Simulation summary

GGA-PBEsol predicts that ScTi2PdN (space group I4/mcm) has a lowest zone-center optical phonon frequency (negative if imaginary) of 64.92 1/cm, an ab-plane electron-phonon resistivity at 300 K of 57.82 μΩ cm, a phonon-limited electrical resistivity ρc at 300 K of 47.96 μΩ cm, an electron-phonon coupling constant λ of 0.261 and an average distance an electron travels between collisions at 300 K of 5.188 nm.
PET-OMat-S (machine-learned potential) gives γ′-trinickel aluminide (space group Pm-3m) (remark: without LO-TO splitting) a maximum zone-center phonon frequency (no LO-TO splitting) of 331 1/cm.
GGA-PBEsol predicts that LaZnInGa2 (space group Imm2) (on the lattice of LaAuInGa2) has a density of electronic states g(E) within roughly 0.2 eV on either side of the Fermi level of 0.317 states/eV per atom, a Drude ħω_p (rms average over x, y and z) of 3.585 eV and a ρ0λ averaged over transport directions of 26.28 10⁻¹⁶ Ω m².
PBEsol0 gives ordered GeSe0.5Te0.5 (space group Pmm2) (remark: doubtful) a computed band-gap energy of 0.94 eV.